DFT results

bare Mo(110) surface, one impact of a neutral 5 eV Cl atom, incident along the normal, aimed at a point 0.1 Å from the highest Mo atom, on a line that passes 0.10 Å from Mo at the top and 1.47 Å from Mo 2.1 Å below the top, slab at 0 K / r2SCAN molecular dynamics (remark: not checked against measurements; one trajectory, not a mean) / energy along the normal that the reflected Cl lacks to escape 0.22 eV / lateral kinetic energy of the reflected Cl (as it skims along the surface) 0.15 eV